HSE06 on r2SCAN geometries run on non-crystalline Ga-Zn oxide of metal composition Ga:Zn = 5:1, O atom (bonded to 2 Ga and 1 Zn at 1.85 to 1.91 Å), pristine, quenched model 2 (remark: such values missed their lab check; a learned potential made the glass) finished: oxygen-17 quadrupolar coupling C_Q = 5.72 MHz
r²SCAN run on orthorhombic nickel monosilicide (NiSi) [No. 62], nickel-site zinc (Zn_{Ni}) finished: relaxation volume in a 192-site supercell = 6.0 Å3, d_min(defect–Si) = 2.38 Å, displacement of the Zn defect atom from its site center = 0.07 Å, Bader net charge of the zinc atom forming the defect = 0.12 e
PBE0-D3(BJ)//ωB97X-D3(BJ) run on the gas-phase dissociative electron attachment e⁻ + CBr2I2 → CBr2I + I⁻ (remark: not checked against measurements) finished: 0 K thermochemical threshold energy = -1.43 eV
LAK on r2SCAN geometries run on amorphous Ga2O3, O atom (bonded to 3 Ga; 3.45 Å from the defect) at an O vacancy holding one H (charge +1; as H on metal; the missing O was bonded to 3 Ga; nearest metals Ga at 1.9 Å, Ga at 2.2 Å, Ga at 2.3 Å, Ga at 3.3 Å and Ga at 3.7 Å) (remark: such values missed their lab check; a learned potential made the glass) finished: oxygen-17 quadrupolar coupling C_Q = 6.06 MHz
RPBE//r2SCAN+rVV10 run on Si(100)-(2×1):Br with one Br on each dimer atom, etch step (*Si)2(*SiBr)SiBr + HBr(g) → (*Si)(*SiBr)SiBr2 + *SiH (HBr breaking the Si-Si back bond), periodic surface cell, 1.18 nm² in area (remark: r2SCAN+rVV10 missed its lab check on barriers; a higher saddle may lie on the way; other bonds change too; the product probably lies well above its usual form) finished: backward reaction barrier = 0.88 eV
B2GP-PLYP-D3(BJ)//ωB97X-D3(BJ) run on gas-phase dissociative electron attachment e⁻ + SiMe3Br → SiMe3⁻ + Br (remark: not checked against measurements) finished: 0 K thermochemical threshold energy = 3.52 eV
HSE06 ΔSCF on r2SCAN+rVV10 geometries run on α-cristobalite SiO2(101) with 4.9 Q³ silanols/nm², surface O atom (bonded to Si, and to Hf of the adsorbate; 0.3 Å below the adsorbate-free surface's top heavy atom) beside the adsorbed product of the step O-H* + Hf(OMe)4 → O-Hf(OMe)3* + MeOH, coverage = 0.61/nm2 (remark: its lab check passed, but had no case like this; the product may have lower forms) finished: O 1s BE (vs. E_vac of the adsorbate-free surface, one-point calibration to experiment) = 536.93 eV, O 1s core-level shift with respect to the substrate line = -1.02 eV
r²SCAN run on a-InGaZnO (In:Ga:Zn = 1:3:6), O atom (bonded to 4 Zn; 3.08 Å from the defect) at an O vacancy holding one H (charge +1; as H on metal; the missing O was bonded to 1 Ga and 3 Zn; nearest metals Zn at 1.8 Å, Zn at 1.9 Å, Zn at 2.3 Å, Ga at 2.8 Å and Zn at 3.3 Å) (remark: such values missed their lab check; a learned potential made the glass; the sign means little, as η is near 1) finished: oxygen-17 quadrupolar coupling C_Q = 2.15 MHz, asymmetry parameter of the nuclear quadrupole interaction = 0.97
rev-vdW-DF2 run on Al(CH2CHCH2)Cl2(a) → Al(CH2CHCH2)Cl(a) + Cl(a) on RhAl(110)-Al/Rh (remark: this method puts whole depositions too far uphill) finished: energy change of the surface reaction, each species adsorbed on its own = -0.07 eV
RPBE//rev-vdW-DF2 run on Ti(C2H5)CpCl2 adsorbed on Al-terminated γ-TiAl(110) (remark: the same calculation in rev-vdW-DF2 missed its lab check) finished: formation energy ΔE_f with respect to solid titanium and gaseous CH4, HCl and H2 = 5.28 eV
r2SCAN+rVV10 run on initially bare a-InGaZnO4 after replacement of 7.7 O/nm² with F (2 F per O replaced), periodic surface cell, 1.16 nm² in area (remark: a rebuilt layer, which a real surface needn't reach; from a provisional projection; one patch of a glass that a learned potential made) finished: mean ICOHP of the intact Ga–O back bonds before modification, for surface Ga bonded to 1 F of the added atoms = -5.64 eV, mean ICOHP of the intact Ga–O back bonds after modification, for surface Ga bonded to 1 added F = -5.58 eV
transition-state theory on r2SCAN+rVV10 run on bare (0001) face of ruthenium, reaction Ti(NMe2)4 → C8H23N4Ti* + H* (by C-H scission; Ti(NMe2)4 = tetrakis(dimethylamido)titanium) at a full inhibitor layer of bis(dimethylamino)dimethylsilane (bound by SiMe2(NMe2)2 → SiC6H17N2* + ½ H2; 1.9 per nm²), less one molecule per cell,, 1.57 nm² supercell, gas pressure 10 Pa (remark: not checked against measurements; with estimated vibrations) finished: activation energy of the reaction from the adsorbed state, from the local Arrhenius slope at 250 °C = 0.36 eV, base-10 logarithm of the Arrhenius A factor for reaction from the adsorbed precursor state in s⁻¹ at 250 °C = 8.1, log10 k_fwd (k_fwd in s⁻¹, adsorbed reactant) at 250 °C = 4.6, log10 of the backward rate constant (s⁻¹) at 250 °C = 4.2, log10 of the reaction probability per surface collision at 250 °C = -3.8